Simulation summary

formula & symmetry & method & result \\
\hline
Li4PTe & P-1 & DFT-r2SCAN & shortest P–P distance 2.30 Å; minimum Li–P interatomic distance 2.46 Å; minimum Li–Te interatomic distance 2.78 Å \\
tetragonal LiAlI$_{4}$ (lithium tetraiodoaluminate) & I$\bar{4}$, no. 82 & r²SCAN+rVV10 shifted to the HSE06 gap & long-wavelength index of refraction 1.93; electronic contribution to the dielectric constant 3.71; RI at 589 nm 1.98; birefringence Δn at long wavelengths 0.001; Δn at 589 nm 0.000; Abbe value 24 \\
Na4NpO4(OH)3·2H2O & P-1 & r²SCAN shifted to the HSE06 gap & index of refraction at 589 nm for light polarized 28° from the c-axis 1.56; refractive index n at 57° from [010] (λ = 589 nm) 1.72; refractive index at 589 nm for light polarized at 28° to a 1.73 \\
Cl$_{6}$Cs$_{2}$MoNa double perovskite & - & r²SCAN+U+rVV10 shifted to the HSE06 gap & long-wavelength index of refraction 1.80; electronic contribution to the dielectric constant 3.23; RI at 589 nm 1.83; Abbe value 31; direct absorption onset at α = 1 μm⁻¹ 4.54 eV; calculated excess of the optical onset over the energy gap 0.94 eV \\
monoclinic Ca$_{2}$MgTe$_{4}$Y & P2/m, no. 10 & r²SCAN+rVV10 & unscreened free-electron (Drude) plasma energy 2.90 eV; unscreened plasma energy (minimum over polarisation directions) 2.42 eV; lowest plasmon energy 1.31 eV; width of the transparent window on the high-energy side of the plasmon 1.60 eV; percentage of solar radiation absorbed by an opaque slab 73 %; visible light transmittance of a 10 nm film 85 % \\
tetragonal CuMnRbS$_{2}$ & I$\bar{4}$m2, no. 119 & DFT-r2SCAN & volume 21.4 A^3/atom \\
Y2NiPdAl4 & Amm2 & DFT-r2SCAN & mean net atomic charge of Y from Bader analysis 1.61 e; mean net atomic charge of Ni from Bader analysis -3.00 e; mean net atomic charge of Pd from Bader analysis -3.38 e; mean net atomic charge of Al from Bader analysis 0.79 e \\
Pd8GaSb2 & Immm & DFT-r2SCAN & interband imaginary permittivity ε″ at 3 eV 9.2; interband imaginary permittivity ε″ at 5 eV 6.4 \\
monoclinic Co$_{2}$Ta$_{2}$Ti$_{3}$ & C2/m, no. 12 & DFT-r2SCAN & density of states at the Fermi energy including spin-orbit interaction 0.58 per eV per atom; cohesive energy including spin-orbit coupling 5.60 eV atom⁻¹ \\
orthorhombic Ba$_{2}$CoO$_{4}$ & Cmcm, no. 63 & r²SCAN+U & minimum Co–O interatomic distance 1.78 Å; minimum Ba–O interatomic distance 2.56 Å \\
monoclinic Ag$_{2}$Al$_{2}$S$_{3}$Te & C2, no. 5 & DFT-r2SCAN & energy offset between the first and second valence bands 0.11 eV \\
tetragonal Rh$_{2}$SnY$_{3}$ & P4/mmm, no. 123 & DFT-r2SCAN & unscreened free-electron (Drude) plasma energy 4.40 eV; unscreened plasma energy (minimum over polarisation directions) 4.13 eV; lowest plasmon energy 12.12 eV; percentage of solar radiation absorbed by an opaque slab 43 %; visible light transmittance of a 10 nm film 28 %; hyperbolic window width 0.00 eV \\